nickel disilicide, A-type step on the (111) surface, C1 (fluorite) structure, non-reconstructed stepped (112) surface, whole Si-Ni-Si sandwich outermost, one-layer steps between 8.8 Å terraces, energetically second most favourable edge in PBEsol halfway between the chemical potential limits, edge coordination down to 5 at Si, surplus of 1 Si per step period over crystal and terraces / DFT (PBEsol) (remark: rough, as it depends on the slab's thickness; such dipoles came out smaller than the few measured ones) / step dipole moment per repeat unit (positive when it reduces the work function) -0.124 D
ruthenium aluminide (space group Pm-3m), surface step running in the [011] direction on the (100) facet with aluminum termination, stoichiometric step of single-layer height, not reconstructed, (2 -1 1) vicinal model, terrace width = 4.2 Å, energetically preferred edge termination (PBEsol, midpoint chemical potentials), lowest edge coordination number 6 at Al / LDA on rescaled PBEsol geometries (remark: such dipoles came out smaller than the few measured ones) / step dipole moment per repeat unit (positive when it reduces the work function) -0.615 D
tungsten disilicide, [1-11] step on the (110) surface, C11b structure, unreconstructed, one layer high, from the vicinal (3 2 -1) surface with terraces 9.8 Å wide, second lowest-energy edge termination in PBEsol at midway chemical potentials, whose least coordinated atom is Si with 5 neighbours, with 1 more Si atom per period than the crystal and its terraces would have / RPBE on rescaled PBEsol geometries (remark: such dipoles came out smaller than the few measured ones) / step dipole moment per repeat unit (positive when it reduces the work function) -0.549 D
ruthenium metal (space group P63/mmc), [0001] step on the (10-10) surface, single-height step modelled by the stepped (3-1-20) surface without reconstruction, terraces 6.7 Å across ending in two closely spaced planes, edge termination ranked second in stability by PBEsol, whose most undercoordinated atom is 5-coordinate Ru / r²SCAN+rVV10 on rescaled PBEsol geometries (remark: run without spin, though a magnetic state lies lower; such dipoles came out smaller than the few measured ones) / step dipole moment per repeat unit (positive when it reduces the work function) 0.400 D
tantalum metal (space group Im-3m), [1-11] step on the (110) surface, obtained from the unreconstructed stepped (6 5 -1) surface with single-layer steps and 14.7 Å terraces / RPBE on rescaled PBEsol geometries (remark: such dipoles came out smaller than the few measured ones) / step dipole moment per repeat unit (positive when it reduces the work function) 0.359 D
Al3Sc, open step along [11-2] on the (111) surface, L12 structure, unreconstructed, one layer high, from the vicinal (243) surface with terraces 8.6 Å wide, lowest-energy edge termination in PBEsol at midway chemical potentials, whose least coordinated atom is Sc with 6 neighbours, with 0.33 more Sc atoms per period than the crystal and its terraces would have / r²SCAN+rVV10 on rescaled PBEsol geometries (remark: such dipoles came out smaller than the few measured ones) / step dipole moment per repeat unit (positive when it reduces the work function) 1.480 D
nickel monoaluminide (space group Pm-3m), surface step running in the [010] direction on the (100) facet with aluminum termination, single-height step on vicinal (301) with 8.6 Å wide terraces, no reconstruction, PBEsol lowest-energy edge at midpoint chemical potentials, minimum coordination number 8 at Al, Al-deficient by 0.5 atoms per repeat unit with respect to the bulk and terraces / RPBE on rescaled PBEsol geometries (remark: such dipoles came out smaller than the few measured ones) / step dipole moment per repeat unit (positive when it reduces the work function) -0.161 D